Calculations on a surface Hf atom (bonded to 4 O and 2 F, and to Cl of the adsorbate; 1.1 Å below the adsorbate-free surface's top heavy atom) beside intact adsorbed ZrCl4 on fluorinated monoclinic HfO2(001), with 7.6 bridging F per nm² (coverage 0.95 per nm²) with PBEsol ΔSCF on r²SCAN+rVV10 geometries (remark: its lab check passed, but had no case like this; one of several forms of this termination; the surface is metastable, as it has a lower form; its calibration, in a metal, may not carry over; less sure for a transition metal in a compound) yield a Hf 4f7/2 core ionization energy (relative to the vacuum level of the surface with no adsorbate, calibrated using one experimental peak) of 22.55 eV.